Calculated properties

At the DFT-HSE06 level, HfNb3Si2C6 in P3m1, #156 (constrained to the HfTi3Si2C6 lattice) shows a calculated band gap of 0.0 eV.

According to BLYP, MgHfZn in P4/nmm, #129 (remark: without LO-TO splitting) has a highest zone-center phonon frequency of 255 cm⁻¹.

According to DFT-r2SCAN, Ba3Si5 in P-62m has a resistivity at 300 K of 121 μΩ cm.

According to DFT-PBEsol, Ga6Si5 in R-3c, #167 (remark: doubtful: the gap is so narrow that the bands may be inverted) has a hole mass (harmonic mean over directions) of 0.188 m_e.